Computed values

an additional Ar atom in a-Ti₃₅Al₁₅N₅₀ (mean over cells, without zero-point energy) was studied in r²SCAN (remark: not checked against measurements; a site's energy may be too low, if the glass itself settled; a cell of the glass isn't fully settled; the settled glass's own saddles weren't calculated, which makes the barrier unsure; a most stable site has a host atom moved to another place, and a lower one may have been missed; an unconverged hop may be higher; the glass itself settled at a site, which makes this unsure; for H in metallic glasses such barriers are mostly above the measured ones; a learned potential made the glass), where its diffusivity activation energy (E_a) equals 4.93 eV.
Within r2SCAN+rVV10, O₃ adsorption on GaAs(110) bearing Ga–OH and As–H terminations, one per top atom (coverage 0.74 per nm², intact) (remark: the surface is metastable, as it has a lower form; at best metastable, as a reacted form is lower in r2SCAN+rVV10; a bond of the surface opens) is found to have a minimum O-Ga distance between adsorbate O and surface Ga of 1.91 Å, a minimum O-As distance between adsorbate O and surface As of 1.80 Å and a largest Δr(O–O) upon adsorption of 0.309 Å.
Within DD-PBE0 on HSE06 geometries, the C–B complex (C_N–B_Al) in 2H-AlN (charge 0, spin 1/2, about C1 symmetry, nucleus: Al with 3 N at 1.87 to 1.88 Å and 1 C at 2.10 Å, 2.1 Å from the atom with the most spin) (remark: the isotropic part lacks core polarization) is found to have a ²⁷Al isotropic hyperfine coupling constant of 65.2 MHz and a b(²⁷Al) = (A_∥ − A_iso)/2 of 17.3 MHz.
Within PBEsol ΔSCF on HSE06 geometries, a Si atom (bonded to 1 H at 1.48 Å and 3 O at 1.58 to 1.66 Å; bonded to the added H; 0.2 Å into the amorphous Al2O3 from the interface) at an O vacancy with added 2 H (charge 0; 0.8 Å into the amorphous Al2O3 from the interface) in a stack of a-Al₂O₃ on a-SiO₂ (remark: atoms' shifts narrowly missed their lab check; one small model of the interface; the frozen core made Si's shifts 12% too large in test molecules) is found to have a Si 2p BE shift vs. the same atom without the defect of 0.19 eV, an initial-state Si 2p binding energy shift relative to the same atom in the defect-free structure of 0.37 eV and a final-state (screening) contribution to the Si 2p binding energy shift relative to the same atom in the defect-free structure of -0.18 eV.
Within r2SCAN with HSE06 band edges + a polaron self-interaction correction, a K substitutional on Mg in MgZn₇Se₈ [F4̄3m, cubic] (an ordered alloy) (remark: such peaks were too low in GaN; this method missed its lab check on levels) is found to have a vertical emission energy for radiative electron capture by the 0 state of 1.25 eV.
the cleavage of the Si-N bond in Si(NHSiH₃)₂(NH₂)-NH₂ (Si3N4 cluster model) by aqueous F⁻ in the presence of NH₄⁺ (3 further explicit waters, etchant at 1 mol/L, its parts already together, associative path) was studied in ωB97M-V/C-PCM//B3LYP-D4 (remark: this method missed its lab check), where its reactant-complex free energy at 25 °C, referenced to the free reactants equals 25.8 kJ/mol, its relative Gibbs energy of TS1 (Si-F formation, 25 °C, separated reactants taken as zero) equals 53.4 kJ/mol, its G(first intermediate, adduct) − G(separated reactants) at 25 °C equals -12.1 kJ/mol, its G(INT2, adduct) − G(separated reactants) at 25 °C equals -10.9 kJ/mol, its G(TS2) − G(separated reactants) for the Si–N bond-breaking step at 25 °C equals 11.1 kJ/mol and its ΔG_PC relative to isolated reactants (T = 25 °C) equals -60.5 kJ/mol.
Within r²SCAN, the Al–Al complex (Al_Ga–Al_Ga) in wurtzite GaN [P6₃mc, hexagonal] (charge 0) (remark: such values missed their lab check) is found to have a N 1s initial-state CLS (binding-energy scale, perfect-crystal reference) of one atom at a distance of 1.1 Å from the defect centre of -0.38 eV, a N 1s initial-state CLS (binding-energy scale, perfect-crystal reference) of one atom at a distance of 2.1 Å from the defect centre of -0.21 eV, an initial-state N 1s BE shift vs. the perfect crystal (avg. of 2 atoms, 2.5 Å from defect center) of -0.20 eV, a N 1s initial-state CLS (binding-energy scale, perfect-crystal reference) of one atom at a distance of 3.0 Å from the defect centre of -0.18 eV, a N 1s initial-state CLS (binding-energy scale, perfect-crystal reference) of one atom at a distance of 3.1 Å from the defect centre of -0.18 eV and a N 1s initial-state CLS (binding-energy scale, perfect-crystal reference) of one atom at a distance of 3.3 Å from the defect centre of -0.18 eV.
Ni on Al's site in α-Al2O3 [R-3c] (charge 0, spin 1/2, about C1 symmetry, nucleus: O with 3 Al at 1.84 to 1.94 Å and 1 Ni at 1.94 Å, 1.94 Å from the atom with the most spin) was studied in PBEsol on HSE06 geometries (remark: the sign means little, as η is near 1), where its ¹⁷O nuclear quadrupole coupling e²Qq/h equals -3.50 MHz.
Within G0W0@ωB97X-D3(BJ)//ωB97X-D3(BJ), gaseous GeHEt2 (name: diethylhydridogermanium) (remark: not checked against measurements) is found to have a negative of the energy of occupied level 1 relative to vacuum, counted from the highest, degenerate levels grouped of 7.7 eV, a negative of the energy of occupied level 2 relative to vacuum, counted from the highest, degenerate levels grouped of 10.0 eV, a negative of the energy of occupied level 3 relative to vacuum, counted from the highest, degenerate levels grouped of 10.3 eV, a negative of the energy of occupied level 4 relative to vacuum, counted from the highest, degenerate levels grouped of 10.7 eV, a negative of the energy of occupied level 5 relative to vacuum, counted from the highest, degenerate levels grouped of 11.0 eV and a negative of the energy of occupied level 6 relative to vacuum, counted from the highest, degenerate levels grouped of 12.7 eV.
A Ga atom (bonded to 4 O; 3.39 Å from the defect) at an O vacancy holding one H (charge -1; as H on metal; the missing O was bonded to 2 In and 1 Ga; nearest metals In at 1.9 Å, In at 2.1 Å, Ga at 2.4 Å, Ga at 3.3 Å and Ga at 3.4 Å) in amorphous 3:2:1 indium-gallium-zinc oxide was studied in r²SCAN (remark: not checked against measurements; a learned potential made the glass; it may ionize in a larger cell; metals trap two of the electrons, and in HSE06 such forms are almost never as stable as charge +1; without the cell's charged background, about 0.2 eV higher per unit of positive charge; with the core hole its sign may differ), where its Ga 1s binding energy shift in the initial-state approximation, relative to the Ga mean in the pristine film equals -0.14 eV and its Ga 1s BE shift (initial state only, same atom, defective minus pristine) equals -0.05 eV.
the Mo₃Si film grown by thermal ALD from sequential Mo(PF₃)₆ and SiH₃CH₃ exposures, in that order, on Si-terminated Mo₃Si(110) (doses: 10 Pa for 2 s then 100 Pa for 10 s, with 5 s purges) was studied in a mean-field microkinetic model on RPBE//rev-vdW-DF2 (worse than guessing on published processes) (remark: this model missed its lab check; saturation is unsure, as dense layers rebuild the surface; no growth of Mo3Si, with solid C favoured; that may be false, as this functional puts deposition too far uphill), where its net Mo loading per cycle at T = 200 °C equals 0.00 atoms/nm² and its net Si loading per cycle at T = 200 °C equals 0.00 atoms/nm².
Within PW6B95-D3(BJ)//ωB97X-D3(BJ), the gas-phase formation of NiBrCl and HCl from NiCl₂ and HBr by protonolysis (remark: the same calculation in ωB97M-V missed its lab check on activation energies; the saddle lies below the separated products) is found to have a H(TS) − H(separated reactants) at 298 K on the triplet (S = 1) surface of -28.6 kJ/mol.